First-principles data

compound  space group  system  functional  remark  result
Sn4SO7  R3  -  DFT-r2SCAN  -  lowest photon energy hν with α ≥ 10 μm⁻¹ 3.293 eV; 589 nm reflectivity 18.14 %; real part of the complex refractive index at 589 nm 2.462; real part of the complex refractive index at 193 nm 2.101; imaginary refractive index (193 nm) 0.903
monoclinic Ga5AlNP5  Pm, no. 6  Cd at the Ga position (Cd_Ga) (site 4 of 5), sublattice concentration 1/10  SOGGA  -  calculated occupied-unoccupied gap 0.000 eV
tetragonal HfTaAu  P4/nmm, no. 129  (100)-oriented surface, thickness t = 8.6 Å  DFT-HSE06  -  work function Φ 3.76 eV
tetragonal Pd4Au3Al  I4/mmm, no. 139  -  PET-OMat-S (machine-learned potential)  without LO-TO splitting  highest Γ-point phonon frequency 213 cm-1
rhombohedral CdS (cadmium sulfide)  R3m, no. 160  neutral missing S atom (v_S) (site 4 of 4), 32-atom supercell, Cd-rich conditions  DFT-PBEsol  -  formation enthalpy 1.48 eV
Pd2Ni6N  -  (111) film, about 8 Å thick (on the ordered crystal's own axes)  HSEsol  -  calculated energy gap 0.00 eV
orthorhombic ordered Ge0.75Si0.25  Pmma, no. 51  Al at the Ge position (Al_Ge) (site 3 of 3), sublattice concentration 1/24  DFT-PBEsol  -  substitutional energy 0.57 eV
wurtzite-stannite Cu2HgGeS4  Pmn21  Bi substituting for Ge, 1 in 4  PET-OMAD-S (machine-learned potential)  -  substitutional energy 1.24 eV
Ge11Si5  P3m1  neutral Ge vacancy (site 7 of 11), 48-atom cell, Si-rich  DFT-PBEsol  -  formation enthalpy 2.10 eV
Li6AsSb  P-6m2  neutral Li vacancy (next to 3 Sb), 24-atom cell  AM05  doubtful  total spin moment ms of the cell 0.088 μ_B; largest single-site spin moment (m_max) 0.018 μ_B
orthorhombic CrMoAs2  Pmc21, no. 26  (110)-oriented surface, thickness t = 11.6 Å  DFT-PBEsol  -  work function Φ 4.86 eV
BaSr3Zn2  P4mm  -  DFT-PBEsol  -  elastic constant C33 30.87 GPa; elastic constant C44 12.62 GPa; Poisson's ratio (Voigt–Reuss–Hill average) 0.213; polycrystalline longitudinal sound velocity 3.027 km s⁻¹; polycrystalline transverse sound velocity 1.827 km s⁻¹; Debye characteristic temperature from elastic data 181.3 K
Ta3Ti2VC6  P-1  Hf substituting for Ta (site 2 of 2), 1 in 6  DFT-HSE06  -  substitutional energy -0.29 eV
TaNiGe  Pnma  (100) surface, 9.3 Å film  DFT-PBEsol  -  density of electronic states g(E) within roughly 0.2 eV on either side of the Fermi level 0.919 states/eV per atom
cubic Laves phase NbCr2  -  Fe at the Cr position (Fe_Cr), sublattice concentration 1/16  BLYP  doubtful: it includes the strain energy of another functional's geometry  substitutional energy 0.01 eV
Sn6SiGe3  Imm2  -  N12  -  density of electronic states g(E) within roughly 0.4 eV on either side of the Fermi level 0.101 states/eV per atom
tetragonal Mo2VO6  P42/mnm, no. 136  (001)-oriented surface, thickness t = 8.3 Å  DFT-PBEsol  -  density of electronic states g(E) within roughly 0.2 eV on either side of the Fermi level 0.412 states/eV per atom; electron spin polarization in an energy window around EF 30.38 %; largest single-site spin moment (m_max) 0.671 μ_B
monoclinic ordered VW0.5Mo0.5Si4  P2/m, no. 10  Hf at the vanadium position (Hf_V) (site 2 of 2), sublattice concentration 1/4  r2SCAN+SOC  -  density of electronic states g(E) within roughly 0.4 eV on either side of the Fermi level 0.285 states/eV per atom
monoclinic N5S5Cl  C2/c, no. 15  Se at the Cl position (Se_Cl), sublattice concentration 1/4  rVV10  -  substitutional energy 2.51 eV
orthorhombic La2InGe  Amm2, no. 38  (010)-oriented surface, thickness t = 13.9 Å  DFT-PBEsol  -  density of electronic states g(E) within roughly 0.2 eV on either side of the Fermi level 1.037 states/eV per atom
tetragonal Sr2IrRh4Sb3  P-4m2, no. 115  neutral missing Rh atom (v_Rh) (site 1 of 3), 30-site supercell  HISS  -  density of electronic states g(E) within roughly 0.4 eV on either side of the Fermi level 0.473 states/eV per atom
monoclinic ordered Ga0.8Al0.2As0.6Sb0.4  Cm, no. 8  neutral missing As atom (v_As) (next to 1 Al and 3 Ga), 30-atom simulation cell, with respect to the elemental phases  OFR2  doubtful: it includes the strain energy of another functional's geometry  formation enthalpy 3.55 eV
HfWSi  Pnma  -  DFT (LDA)  -  density of electronic states g(E) within roughly 0.4 eV on either side of the Fermi level 0.409 states/eV per atom
monoclinic C2BiO3  C2/m, no. 12  neutral missing O atom (v_O) (1-fold site), 36-atom simulation cell, with respect to the elemental phases  OFR2  doubtful: it includes the strain energy of another functional's geometry  formation enthalpy 3.67 eV
trigonal TaW3S3Se5  P3m1, no. 156  -  HSE06+D3(BJ)  -  density of electronic states g(E) within roughly 0.4 eV on either side of the Fermi level 0.149 states/eV per atom
tetragonal HfRh6Sb  P4/mmm, no. 123  neutral missing Sb atom (v_Sb), 32-site supercell  DFT-HSE06  -  density of electronic states g(E) within roughly 0.4 eV on either side of the Fermi level 0.488 states/eV per atom
monoclinic TiWO5  Cm, no. 8  (010)-oriented surface, thickness t = 9.4 Å  DFT-r2SCAN  -  CBM depth below vacuum 5.34 eV
Hf3AlN  Cmcm  Si substituting for Al, 1 in 6  DFT-HSE06  -  density of electronic states g(E) within roughly 0.4 eV on either side of the Fermi level 0.374 states/eV per atom
monoclinic ordered In0.75Ga0.25P0.25Sb0.75  Cm, no. 8  (010)-oriented surface, thickness t = 4.4 Å  DFT-PBEsol  -  valence band maximum below the vacuum level 4.94 eV
tetragonal Pt4ZnAl3  I4/mmm, no. 139  (100)-oriented surface, thickness t = 10.0 Å  DFT-HSE06  -  calculated energy gap 0.00 eV
orthorhombic CaLaGaSi  Amm2, no. 38  Ge at the Si position (Ge_Si), sublattice concentration 1/7  DFT-HSE06  -  density of electronic states g(E) within roughly 0.4 eV on either side of the Fermi level 0.367 states/eV per atom
orthorhombic VNi3  Pmmn, no. 59  (001)-oriented surface, thickness t = 8.7 Å  HSE12  -  work function Φ 4.93 eV